First-principles data

initially bare Nb(110), after adsorbing 13.0 I per nm², 0.92 nm² cell
functional: r²SCAN+rVV10
remark: a rebuilt layer, which a real surface needn't reach
mean QTAIM (Bader) atomic charge in the starting surface, surface Nb subsequently bonded to 1 added I: 0.00 e
mean net atomic charge (Bader) after modification, surface Nb with 1 added I neighbours: 0.11 e
avg. Nb-Nb back bond length, surface before modification, intact bonds, surface Nb with 1 added I: 2.837 Å
mean bond distance from surface Nb carrying 1 added I to its back-bonded Nb neighbors, intact bonds, after modification: 2.845 Å